Computed values

| Formula | Case | Theory | Remark | Defect level (0/-1) above E_V of silicon [eV] |
|---|---|---|---|---|
| missing O atom with added F near the SiO₂/Si(001) interface (model 3) | 5.6 Å into the a-SiO₂ from interface 1 | HISS | one site in one model; one charge is only metastable; the same calculation in HSE06 missed its lab check | 2.12 |